First-principles data

Yb(BH4)2 (space group Fddd)
functional: r2SCAN shifted to the HSE06 gap + SOC
long-wavelength index of refraction: 1.85
high-frequency dielectric constant ε$_{∞}$: 3.43
real part of the complex refractive index at 589 nm: 2.03
long-wavelength birefringence: 0.078
optical birefringence at 589 nm: 0.146
direct optical absorption onset E$_{onset}$ at 1 μm⁻¹: 2.30 eV

ScAsS (space group Pnma)
functional: r2SCAN shifted to the HSE06 gap
long-wavelength index of refraction: 3.70
high-frequency dielectric constant ε$_{∞}$: 13.7
real part of the complex refractive index at 589 nm: 4.40
long-wavelength birefringence: 0.219
optical birefringence at 589 nm: 1.395
direct optical absorption onset E$_{onset}$ at 1 μm⁻¹: 1.13 eV

Ba$_{8}$P$_{3}$NBr$_{4}$ (space group R$\bar{3}$m)
functional: r2SCAN+rVV10 shifted to the HSE06 gap
long-wavelength index of refraction: 2.29
high-frequency dielectric constant ε$_{∞}$: 5.26
real part of the complex refractive index at 589 nm: 2.65
long-wavelength birefringence: 0.038
optical birefringence at 589 nm: 0.120
direct optical absorption onset E$_{onset}$ at 1 μm⁻¹: 1.83 eV

Rb$_{4}$BiH (space group Cmcm)
functional: r2SCAN shifted to the HSE06 gap + SOC
long-wavelength index of refraction: 2.61
high-frequency dielectric constant ε$_{∞}$: 6.83
real part of the complex refractive index at 589 nm: 2.12
long-wavelength birefringence: 0.115
optical birefringence at 589 nm: 0.367
direct optical absorption onset E$_{onset}$ at 1 μm⁻¹: 0.97 eV

HeZn$_{6}$O$_{6}$ (space group Pm$\bar{3}$)
functional: r2SCAN shifted to the HSE06 gap
long-wavelength index of refraction: 1.78
high-frequency dielectric constant ε$_{∞}$: 3.19
real part of the complex refractive index at 589 nm: 1.84
Abbe number: 15
direct optical absorption onset E$_{onset}$ at 1 μm⁻¹: 3.06 eV
computed E$_{onset}$ − E$_{g}$: 0.00 eV

Bi$_{7}$Ta$_{3}$O$_{18}$ (space group P1)
functional: r2SCAN shifted to the HSE06 gap
long-wavelength index of refraction: 2.32
high-frequency dielectric constant ε$_{∞}$: 5.39
real part of the complex refractive index at 589 nm: 2.41
long-wavelength birefringence: 0.056
optical birefringence at 589 nm: 0.060
Abbe number: 21

Na$_{4}$Y$_{3}$BiO$_{8}$ (space group R$\bar{3}$m)
functional: r2SCAN shifted to the HSE06 gap
long-wavelength index of refraction: 1.94
high-frequency dielectric constant ε$_{∞}$: 3.78
real part of the complex refractive index at 589 nm: 1.99
long-wavelength birefringence: 0.115
optical birefringence at 589 nm: 0.121
Abbe number: 27

Ba$_{2}$UO$_{2}$(PO$_{4}$)$_{2}$ (space group C2/m)
functional: r2SCAN shifted to the HSE06 gap
long-wavelength index of refraction: 1.72
high-frequency dielectric constant ε$_{∞}$: 2.96
real part of the complex refractive index at 589 nm: 1.74
long-wavelength birefringence: 0.084
optical birefringence at 589 nm: 0.079
Abbe number: 44

C$_{10}$H$_{6}$Br$_{4}$Cl$_{2}$HgN$_{2}$ (space group P$\bar{4}$b2)
functional: r2SCAN+rVV10 shifted to the HSE06 gap
long-wavelength index of refraction: 1.89
high-frequency dielectric constant ε$_{∞}$: 3.58
real part of the complex refractive index at 589 nm: 1.94
long-wavelength birefringence: 0.213
optical birefringence at 589 nm: 0.237
Abbe number: 24

K3MnH5 (space group I4/mcm)
functional: r2SCAN shifted to the HSE06 gap
long-wavelength index of refraction: 1.65
high-frequency dielectric constant ε$_{∞}$: 2.73
real part of the complex refractive index at 589 nm: 1.70
long-wavelength birefringence: 0.005
optical birefringence at 589 nm: 0.001
Abbe number: 20

Li$_{2}$HfI$_{6}$ (space group R$\bar{3}$)
functional: r2SCAN shifted to the HSE06 gap + SOC
long-wavelength index of refraction: 2.21
high-frequency dielectric constant ε$_{∞}$: 4.87
real part of the complex refractive index at 589 nm: 2.37
long-wavelength birefringence: 0.015
optical birefringence at 589 nm: 0.015
direct optical absorption onset E$_{onset}$ at 1 μm⁻¹: 2.76 eV

Sr$_{2}$HTeF (space group I$\bar{4}$m2)
functional: r2SCAN shifted to the HSE06 gap
long-wavelength index of refraction: 2.15
high-frequency dielectric constant ε$_{∞}$: 4.61
real part of the complex refractive index at 589 nm: 2.26
long-wavelength birefringence: 0.064
optical birefringence at 589 nm: 0.085
Abbe number: 13

Ca$_{2}$CrO$_{4}$ (space group C2)
functional: r2SCAN+U shifted to the HSE06 gap
long-wavelength index of refraction: 2.20
high-frequency dielectric constant ε$_{∞}$: 4.86
real part of the complex refractive index at 589 nm: 2.38
long-wavelength birefringence: 0.109
optical birefringence at 589 nm: 0.230
direct optical absorption onset E$_{onset}$ at 1 μm⁻¹: 2.61 eV

CsC$_{2}$N$_{7}$O$_{6}$ (space group P$\bar{1}$)
functional: r2SCAN shifted to the HSE06 gap
long-wavelength index of refraction: 1.68
high-frequency dielectric constant ε$_{∞}$: 2.82
real part of the complex refractive index at 589 nm: 1.71
long-wavelength birefringence: 0.130
optical birefringence at 589 nm: 0.145
Abbe number: 27

CsNi(SCN)3 (space group P21/c)
functional: r2SCAN shifted to the HSE06 gap
long-wavelength index of refraction: 1.86
high-frequency dielectric constant ε$_{∞}$: 3.45
real part of the complex refractive index at 589 nm: 1.91
long-wavelength birefringence: 0.281
optical birefringence at 589 nm: 0.313
Abbe number: 20

Tl$_{2}$Ag$_{2}$SnTe$_{4}$ (space group Fmm2)
functional: r2SCAN+rVV10 shifted to the HSE06 gap
long-wavelength index of refraction: 3.49
high-frequency dielectric constant ε$_{∞}$: 12.2
real part of the complex refractive index at 589 nm: 4.15
long-wavelength birefringence: 0.195
optical birefringence at 589 nm: 1.130
direct optical absorption onset E$_{onset}$ at 1 μm⁻¹: 1.19 eV

Nb2Co2InBi (space group I-42d)
functional: r2SCAN shifted to the HSE06 gap
long-wavelength index of refraction: 4.79
high-frequency dielectric constant ε$_{∞}$: 23.0
real part of the complex refractive index at 589 nm: 7.97
long-wavelength birefringence: 0.019
optical birefringence at 589 nm: 0.193
direct optical absorption onset E$_{onset}$ at 1 μm⁻¹: 1.35 eV

Cd$_{2}$(SeO$_{3}$)F$_{2}$ (space group Pnma)
functional: r2SCAN shifted to the HSE06 gap
long-wavelength index of refraction: 1.76
high-frequency dielectric constant ε$_{∞}$: 3.08
real part of the complex refractive index at 589 nm: 1.78
long-wavelength birefringence: 0.092
optical birefringence at 589 nm: 0.100
Abbe number: 38

CaCdBr4 (space group C2/m)
functional: r2SCAN+rVV10 shifted to the HSE06 gap
long-wavelength index of refraction: 1.89
high-frequency dielectric constant ε$_{∞}$: 3.55
real part of the complex refractive index at 589 nm: 1.93
long-wavelength birefringence: 0.033
optical birefringence at 589 nm: 0.036
Abbe number: 28

Ca3Cr2H12 (space group P-3m1)
functional: r2SCAN shifted to the HSE06 gap
long-wavelength index of refraction: 1.98
high-frequency dielectric constant ε$_{∞}$: 3.92
real part of the complex refractive index at 589 nm: 2.04
long-wavelength birefringence: 0.007
optical birefringence at 589 nm: 0.008
Abbe number: 22

CoSnF$_{6}$ (space group R$\bar{3}$)
functional: r2SCAN+U shifted to the HSE06 gap
long-wavelength index of refraction: 1.50
high-frequency dielectric constant ε$_{∞}$: 2.24
real part of the complex refractive index at 589 nm: 1.51
long-wavelength birefringence: 0.000
optical birefringence at 589 nm: 0.000
Abbe number: 60

HgScNpO6 (space group P312)
functional: r2SCAN shifted to the HSE06 gap + SOC
long-wavelength index of refraction: 2.27
high-frequency dielectric constant ε$_{∞}$: 5.17
real part of the complex refractive index at 589 nm: 2.41
long-wavelength birefringence: 0.185
optical birefringence at 589 nm: 0.228
direct optical absorption onset E$_{onset}$ at 1 μm⁻¹: 2.48 eV

Y4C2SeS (space group P-6m2)
functional: r2SCAN shifted to the HSE06 gap
long-wavelength index of refraction: 3.29
high-frequency dielectric constant ε$_{∞}$: 10.8
real part of the complex refractive index at 589 nm: 3.21
long-wavelength birefringence: 0.359
optical birefringence at 589 nm: 0.430
direct optical absorption onset E$_{onset}$ at 1 μm⁻¹: 0.99 eV

Ce$_{3}$AlS$_{6}$ (space group Cmc2$_{1}$)
functional: r2SCAN shifted to the HSE06 gap
long-wavelength index of refraction: 2.22
high-frequency dielectric constant ε$_{∞}$: 4.92
real part of the complex refractive index at 589 nm: 2.30
long-wavelength birefringence: 0.036
optical birefringence at 589 nm: 0.044
direct optical absorption onset E$_{onset}$ at 1 μm⁻¹: 2.76 eV

SrFeIrO$_{5}$ (space group P$\bar{1}$)
functional: r2SCAN+U shifted to the HSE06 gap
long-wavelength index of refraction: 2.68
high-frequency dielectric constant ε$_{∞}$: 7.17
real part of the complex refractive index at 589 nm: 2.99
long-wavelength birefringence: 0.425
optical birefringence at 589 nm: 0.436
direct optical absorption onset E$_{onset}$ at 1 μm⁻¹: 1.52 eV

Te$_{2}$Se (space group Pnnm)
functional: r2SCAN shifted to the HSE06 gap + SOC
long-wavelength index of refraction: 4.76
high-frequency dielectric constant ε$_{∞}$: 22.7
real part of the complex refractive index at 589 nm: 4.00
long-wavelength birefringence: 2.159
optical birefringence at 589 nm: 1.430
direct optical absorption onset E$_{onset}$ at 1 μm⁻¹: 0.89 eV

RbFeRu$_{2}$O$_{8}$ (space group C2/m)
functional: r2SCAN+U shifted to the HSE06 gap
long-wavelength index of refraction: 2.29
high-frequency dielectric constant ε$_{∞}$: 5.23
real part of the complex refractive index at 589 nm: 2.59
long-wavelength birefringence: 0.129
optical birefringence at 589 nm: 0.209
direct optical absorption onset E$_{onset}$ at 1 μm⁻¹: 1.88 eV

KSbTe$_{2}$S$_{6}$ (space group R3)
functional: r2SCAN+rVV10 shifted to the HSE06 gap
long-wavelength index of refraction: 2.94
high-frequency dielectric constant ε$_{∞}$: 8.62
real part of the complex refractive index at 589 nm: 3.70
long-wavelength birefringence: 0.310
optical birefringence at 589 nm: 0.713
direct optical absorption onset E$_{onset}$ at 1 μm⁻¹: 1.69 eV

Sr$_{2}$PdNpO$_{6}$ (space group C2/m)
functional: r2SCAN shifted to the HSE06 gap
long-wavelength index of refraction: 2.19
high-frequency dielectric constant ε$_{∞}$: 4.81
real part of the complex refractive index at 589 nm: 2.30
long-wavelength birefringence: 0.157
optical birefringence at 589 nm: 0.221
direct optical absorption onset E$_{onset}$ at 1 μm⁻¹: 2.96 eV

C$_{10}$H$_{12}$BrNO$_{4}$ (space group P$\bar{1}$)
functional: r2SCAN+rVV10 shifted to the HSE06 gap
long-wavelength index of refraction: 1.72
high-frequency dielectric constant ε$_{∞}$: 2.96
real part of the complex refractive index at 589 nm: 1.76
long-wavelength birefringence: 0.232
optical birefringence at 589 nm: 0.277
Abbe number: 24

CsEu(SO$_{4}$)$_{2}$ (space group P$\bar{3}$)
functional: r2SCAN shifted to the HSE06 gap
long-wavelength index of refraction: 1.59
high-frequency dielectric constant ε$_{∞}$: 2.53
real part of the complex refractive index at 589 nm: 1.64
long-wavelength birefringence: 0.028
optical birefringence at 589 nm: 0.028
Abbe number: 10

Sr2AgN (space group R-3m)
functional: r2SCAN+rVV10 shifted to the HSE06 gap
long-wavelength index of refraction: 3.71
high-frequency dielectric constant ε$_{∞}$: 13.8
real part of the complex refractive index at 589 nm: 3.17
long-wavelength birefringence: 0.775
optical birefringence at 589 nm: 2.615
direct optical absorption onset E$_{onset}$ at 1 μm⁻¹: 0.94 eV